DFT results

r2SCAN+U predicts that UTi2O6 in C2/m (remark: the magnetic order is undecided) has a net spin moment of 0.22 μB/atom.